Calculated properties

the sublimation 1/4 K4(OSiMe3)4(s) → KC3H9OSi(g), molecular crystal, space group F-43c, 2 formula units per primitive cell by PBE0-D4//rev-vdW-DF2 (remark: the same calculation in rev-vdW-DF2 missed its lab check on differences between like compounds) => magnitude of the static lattice energy (vibrations neglected) 183.3 kJ/mol, subl. enthalpy (298 K) 177.7 kJ/mol
the sublimation 1/2 In2(C12H26N2O2)2(Me)2(s) → InC13H29N2O2(g) (C12H26N2O2 has SMILES CN(C)CCN(CC(C)(C)[O-])CC(C)(C)[O-]), molecular crystal, space group P21/c, 2 formula units per primitive cell, hypothetical packing copied from the Al analogue by rev-vdW-DF2 (remark: this method missed its lab check on differences between like compounds; this functional's sublimation energies depend on the pseudopotentials) => magnitude of the static lattice energy (vibrations neglected) 149.4 kJ/mol, ΔH_sub(298 K) estimated as ΔE_static − 2RT 144.4 kJ/mol
solid Zr(C12H28N2Si2)2 (C12H28N2Si2 has SMILES C[Si](C)(C)[N-]C1CCCCC1[N-][Si](C)(C)C), molecules packed in space group P31, Z(primitive) = 3 by rev-vdW-DF2 (remark: this method missed its lab check on differences between like compounds; this functional's sublimation energies depend on the pseudopotentials) => magnitude of the static lattice energy (vibrations neglected) 147.3 kJ/mol, ΔH_sub(298 K) estimated as ΔE_static − 2RT 142.3 kJ/mol, static sublimation energy without molecular relaxation 151.0 kJ/mol, energy change on relaxing an isolated molecule from its crystal geometry -3.7 kJ/mol
the sublimation Cu4(C6H14PSe2)4(s) → Cu4(C6H14PSe2)4(g) (C6H14PSe2 has SMILES CC(C)P(=[Se])([Se-])C(C)C), molecular crystal, space group P21/c, 4 formula units per primitive cell by r²SCAN+rVV10//rev-vdW-DF2 (remark: the same calculation in rev-vdW-DF2 missed its lab check on differences between like compounds) => magnitude of the static lattice energy (vibrations neglected) 230.5 kJ/mol, ΔH_sub(298 K) estimated as ΔE_static − 2RT 225.6 kJ/mol
Mn(C11H12N)(CO)3(s), crystal of discrete molecules packed in P-1, 2 f.u. in the primitive cell by r²SCAN-D4//rev-vdW-DF2 (remark: the same calculation in rev-vdW-DF2 missed its lab check on differences between like compounds) => magnitude of the static lattice energy (vibrations neglected) 108.4 kJ/mol, subl. enthalpy (298 K) 103.3 kJ/mol, D4 vdW part of the vibrationless sublimation energy 63.5 kJ/mol
solid Fe(C8H13O3)3 (C8H13O3 has SMILES CC([O-])=CC(=O)OC(C)(C)C), crystal of discrete molecules packed in P21/c, 4 f.u. in the primitive cell by PBE0-D4//rev-vdW-DF2 (remark: the same calculation in rev-vdW-DF2 missed its lab check on differences between like compounds) => magnitude of the static lattice energy (vibrations neglected) 137.7 kJ/mol, ΔH_sub(298 K) estimated as ΔE_static − 2RT 132.7 kJ/mol, D4 vdW part of the vibrationless sublimation energy 163.6 kJ/mol
solid Fe(C8H15N2O)2 (C8H15N2O has SMILES CC([O-])=C(C)N=NC(C)(C)C), molecules packed in space group P21, Z(primitive) = 6 by rev-vdW-DF2 (remark: this method missed its lab check on differences between like compounds; this functional's sublimation energies depend on the pseudopotentials) => magnitude of the static lattice energy (vibrations neglected) 127.0 kJ/mol, ΔH_sub(298 K) estimated as ΔE_static − 2RT 122.0 kJ/mol, static sublimation energy without molecular relaxation 136.2 kJ/mol, energy change on relaxing an isolated molecule from its crystal geometry -9.2 kJ/mol
sublimation Ca2(C9H21N2O)2(hmds)2(s) → Ca2(C9H21N2O)2(hmds)2(g) (C9H21N2O has SMILES CCC([O-])(CN(C)C)CN(C)C), molecular crystal, space group Pbca, 4 formula units per primitive cell, hypothetical packing copied from the Sr analogue by rev-vdW-DF2 (remark: this method missed its lab check on differences between like compounds; this functional's sublimation energies depend on the pseudopotentials) => magnitude of the static lattice energy (vibrations neglected) 195.2 kJ/mol, ΔH_sub(298 K) estimated as ΔE_static − 2RT 190.3 kJ/mol, static sublimation energy without molecular relaxation 204.6 kJ/mol, energy change on relaxing an isolated molecule from its crystal geometry -9.3 kJ/mol
solid-state Nd(iPr-guan)3, crystal of discrete molecules packed in C2/c, 4 f.u. in the primitive cell by PBE0-D4//rev-vdW-DF2 (remark: the same calculation in rev-vdW-DF2 missed its lab check on differences between like compounds) => magnitude of the static lattice energy (vibrations neglected) 120.8 kJ/mol, ΔH_sub(298 K) estimated as ΔE_static − 2RT 115.9 kJ/mol, D4 vdW part of the vibrationless sublimation energy 156.9 kJ/mol
solid Cu(C8H23Si3)(C11H20N2) (C8H23Si3 has SMILES CC[Si-]([Si](C)(C)C)[Si](C)(C)C, C11H20N2 has SMILES CC(C)(C)n1[c-][n+](C(C)(C)C)cc1), crystal of discrete molecules packed in P-1, 2 f.u. in the primitive cell by r²SCAN+rVV10//rev-vdW-DF2 (remark: the same calculation in rev-vdW-DF2 missed its lab check on differences between like compounds) => magnitude of the static lattice energy (vibrations neglected) 152.0 kJ/mol, subl. enthalpy (298 K) 147.9 kJ/mol
sublimation Hf2(acac)2(OiPr)6(s) → Hf2(acac)2(OiPr)6(g), molecular crystal, P-1, Z = 1 per primitive cell, hypothetical packing taken from the Zr analogue by PBE0-D4//rev-vdW-DF2 (remark: the same calculation in rev-vdW-DF2 missed its lab check on differences between like compounds) => magnitude of the static lattice energy (vibrations neglected) 135.5 kJ/mol, subl. enthalpy (298 K) 133.3 kJ/mol, D4 vdW part of the vibrationless sublimation energy 168.6 kJ/mol
solid Lu(C5H4SiMe3)3 (C5H4SiMe3 has SMILES C[Si](C)(C)c1cc[cH-]c1), molecular solid, Pbca (No. 61), 8 formula units per unit cell by PBE0-D4//rev-vdW-DF2 (remark: the same calculation in rev-vdW-DF2 missed its lab check on differences between like compounds) => magnitude of the static lattice energy (vibrations neglected) 128.1 kJ/mol, ΔH_sub(298 K) estimated as ΔE_static − 2RT 123.1 kJ/mol, D4 vdW part of the vibrationless sublimation energy 155.0 kJ/mol
the sublimation Al2(tBu)4(CH5N2)2(s) → Al2(tBu)4(CH5N2)2(g) (CH5N2 has SMILES CN[NH-]), molecular crystal, space group P21/c, 4 formula units per primitive cell, hypothetical packing copied from the Ga analogue by r²SCAN-D4//rev-vdW-DF2 (remark: the same calculation in rev-vdW-DF2 missed its lab check on differences between like compounds) => magnitude of the static lattice energy (vibrations neglected) 128.0 kJ/mol, ΔH_sub(298 K) estimated as ΔE_static − 2RT 123.0 kJ/mol, D4 vdW part of the vibrationless sublimation energy 83.8 kJ/mol
solid Hf(C16H34N2O2)2 (C16H34N2O2 has SMILES CN(CCN(C)CC([O-])C(C)(C)C)CC([O-])C(C)(C)C), P-1 molecular crystal, 2 f.u. per primitive unit cell, hypothetical packing using the Zr analogue as template, disorder reduced to one ordered configuration by r²SCAN-D4//rev-vdW-DF2 (remark: the same calculation in rev-vdW-DF2 missed its lab check on differences between like compounds) => magnitude of the static lattice energy (vibrations neglected) 138.8 kJ/mol, ΔH_sub(298 K) estimated as ΔE_static − 2RT 133.8 kJ/mol, D4 vdW part of the vibrationless sublimation energy 104.8 kJ/mol
sublimation 1/2 Al2(C11H21N3Si2)2(Me)2(s) → AlC12H24N3Si2(g) (C11H21N3Si2 has SMILES C[Si](C)(C)N=c1cccc([N-][Si](C)(C)C)[n-]1), crystal of discrete molecules packed in P21/c, 4 f.u. in the primitive cell by r²SCAN-D4//rev-vdW-DF2 (remark: the same calculation in rev-vdW-DF2 missed its lab check on differences between like compounds) => magnitude of the static lattice energy (vibrations neglected) 332.9 kJ/mol, ΔH_sub(298 K) estimated as ΔE_static − 2RT 328.0 kJ/mol
solid Cr(tmeda)(BH4)2, crystal of discrete molecules packed in C2/c, 2 f.u. in the primitive cell by rev-vdW-DF2 (remark: this method missed its lab check on differences between like compounds; this functional's sublimation energies depend on the pseudopotentials) => magnitude of the static lattice energy (vibrations neglected) 156.0 kJ/mol, subl. enthalpy (298 K) 149.4 kJ/mol, static sublimation energy without molecular relaxation 166.6 kJ/mol, energy change on relaxing an isolated molecule from its crystal geometry -10.6 kJ/mol
solid LiMg(hmds)3, crystal of discrete molecules packed in P-1, 2 f.u. in the primitive cell by PBE0-D4//rev-vdW-DF2 (remark: the same calculation in rev-vdW-DF2 missed its lab check on differences between like compounds) => magnitude of the static lattice energy (vibrations neglected) 124.4 kJ/mol, ΔH_sub(298 K) estimated as ΔE_static − 2RT 119.4 kJ/mol, D4 vdW part of the vibrationless sublimation energy 151.4 kJ/mol
the sublimation Ga2(C6H14NO)2(Me)4(s) → Ga2(C6H14NO)2(Me)4(g) (C6H14NO has SMILES CC(C)N([O-])C(C)C), molecular crystal, space group P-1, 1 formula unit per primitive cell, hypothetical packing copied from the Al analogue by r²SCAN-D4//rev-vdW-DF2 (remark: the same calculation in rev-vdW-DF2 missed its lab check on differences between like compounds) => magnitude of the static lattice energy (vibrations neglected) 115.0 kJ/mol, subl. enthalpy (298 K) 112.0 kJ/mol, D4 vdW part of the vibrationless sublimation energy 81.8 kJ/mol
solid Fe(C7H9O)(C5H5) (C7H9O has SMILES CC(O)c1cc[cH-]c1), molecular crystal, space group I41cd, 8 formula units per primitive cell by rev-vdW-DF2 (remark: this method missed its lab check on differences between like compounds; this functional's sublimation energies depend on the pseudopotentials) => magnitude of the static lattice energy (vibrations neglected) 113.4 kJ/mol, ΔH_sub(298 K) estimated as ΔE_static − 2RT 108.5 kJ/mol, static sublimation energy without molecular relaxation 132.3 kJ/mol, energy change on relaxing an isolated molecule from its crystal geometry -18.9 kJ/mol
solid Hg(SiMe3)2, molecular crystal, space group Ccce, 4 formula units per primitive cell by r²SCAN+rVV10//rev-vdW-DF2 (remark: the same calculation in rev-vdW-DF2 missed its lab check on differences between like compounds) => magnitude of the static lattice energy (vibrations neglected) 97.8 kJ/mol, subl. enthalpy (298 K) 93.4 kJ/mol
the sublimation Zr2(C12H22N2Si2)2(NMe2)4(s) → Zr2(C12H22N2Si2)2(NMe2)4(g), molecular crystal, space group C2/c, 2 formula units per primitive cell by r²SCAN+rVV10//rev-vdW-DF2 (remark: the same calculation in rev-vdW-DF2 missed its lab check on differences between like compounds) => magnitude of the static lattice energy (vibrations neglected) 209.1 kJ/mol, ΔH_sub(298 K) estimated as ΔE_static − 2RT 204.1 kJ/mol
solid Bi(C3H5O)3 (C3H5O has SMILES C=CC[O-]), molecules joined by long bonds, space group P-1, 8 formula units per primitive cell, an ordered model of a disordered crystal by r²SCAN-D4//rev-vdW-DF2 (remark: the same calculation in rev-vdW-DF2 missed its lab check on differences between like compounds) => magnitude of the static lattice energy (vibrations neglected) 164.5 kJ/mol, ΔH_sub(298 K) estimated as ΔE_static − 2RT 159.5 kJ/mol, D4 vdW part of the vibrationless sublimation energy 59.5 kJ/mol
solid Os(tmeda)(acac)2, molecular crystal, space group P-1, Z = 2 in the primitive cell, hypothetical structure based on the Ru analogue by r²SCAN-D4//rev-vdW-DF2 (remark: the same calculation in rev-vdW-DF2 missed its lab check on differences between like compounds) => magnitude of the static lattice energy (vibrations neglected) 124.6 kJ/mol, ΔH_sub(298 K) estimated as ΔE_static − 2RT 119.6 kJ/mol, D4 vdW part of the vibrationless sublimation energy 82.6 kJ/mol
solid Cr(C7H5F3)(CO)3 (C7H5F3 has SMILES FC(F)(F)c1ccccc1), molecular crystal, space group P21/c, 4 formula units per primitive cell by r²SCAN-D4//rev-vdW-DF2 (remark: the same calculation in rev-vdW-DF2 missed its lab check on differences between like compounds; a free molecule wasn't fully relaxed) => magnitude of the static lattice energy (vibrations neglected) 100.9 kJ/mol, subl. enthalpy (298 K) 94.8 kJ/mol, D4 vdW part of the vibrationless sublimation energy 50.9 kJ/mol
process 2 BeCl2(cr) → Be2Cl4(g), framework structure (I41/acd), 16 formula units in the primitive cell by r²SCAN+rVV10//rev-vdW-DF2 (remark: the same calculation in rev-vdW-DF2 missed its lab check on differences between like compounds) => magnitude of the static lattice energy (vibrations neglected) 171.1 kJ/mol, subl. enthalpy (298 K) 167.2 kJ/mol
the sublimation 1/4 Zn4(C5H9O)4(Et)4(s) → ZnC7H14O(g) (C5H9O has SMILES [O-]CC1CCC1), molecular crystal, space group I41/a, 2 formula units per primitive cell by r²SCAN+rVV10//rev-vdW-DF2 (remark: the same calculation in rev-vdW-DF2 missed its lab check on differences between like compounds) => magnitude of the static lattice energy (vibrations neglected) 180.7 kJ/mol, subl. enthalpy (298 K) 176.1 kJ/mol
solid Cr(C10H16Si)(CO)3 (C10H16Si has SMILES Cc1ccc([Si](C)(C)C)cc1), crystal of discrete molecules packed in P21/c, 4 f.u. in the primitive cell by PBE0-D4//rev-vdW-DF2 (remark: the same calculation in rev-vdW-DF2 missed its lab check on differences between like compounds) => magnitude of the static lattice energy (vibrations neglected) 110.6 kJ/mol, ΔH_sub(298 K) estimated as ΔE_static − 2RT 105.6 kJ/mol, D4 vdW part of the vibrationless sublimation energy 108.0 kJ/mol
phase change CdI2 (solid) → CdI2 (gas), layered form in space group P3m1, primitive cell containing 10 formula units by r²SCAN-D4//rev-vdW-DF2 (remark: the same calculation in rev-vdW-DF2 missed its lab check on differences between like compounds) => magnitude of the static lattice energy (vibrations neglected) 140.9 kJ/mol, ΔH_sub(298 K) estimated as ΔE_static − 2RT 136.0 kJ/mol, D4 vdW part of the vibrationless sublimation energy 32.9 kJ/mol
solid Mn(C7H11)(PMe3)(CO)2 (C7H11 has SMILES C=C(C)[CH-]C(=C)C), molecular crystal, space group Pnma, 4 formula units per primitive cell by r²SCAN-D4//rev-vdW-DF2 (remark: the same calculation in rev-vdW-DF2 missed its lab check on differences between like compounds) => magnitude of the static lattice energy (vibrations neglected) 102.9 kJ/mol, subl. enthalpy (298 K) 96.8 kJ/mol, D4 vdW part of the vibrationless sublimation energy 65.1 kJ/mol
the sublimation 1/2 Ti2(C7H12N3)4(NtBu)2(s) → TiC18H33N7(g) (C7H12N3 has SMILES C1CN=C2[N-]CCCN2C1), molecular crystal, space group Pbca, 4 formula units per primitive cell by r²SCAN+rVV10//rev-vdW-DF2 (remark: the same calculation in rev-vdW-DF2 missed its lab check on differences between like compounds) => magnitude of the static lattice energy (vibrations neglected) 213.4 kJ/mol, ΔH_sub(298 K) estimated as ΔE_static − 2RT 208.4 kJ/mol
sublimation 1/2 Ti2(C5Me5)2F6(s) → TiC10F3H15(g), crystal of discrete molecules packed in P21/c, 6 f.u. in the primitive cell by PBE0-D4//rev-vdW-DF2 (remark: the same calculation in rev-vdW-DF2 missed its lab check on differences between like compounds) => magnitude of the static lattice energy (vibrations neglected) 88.4 kJ/mol, ΔH_sub(298 K) estimated as ΔE_static − 2RT 83.4 kJ/mol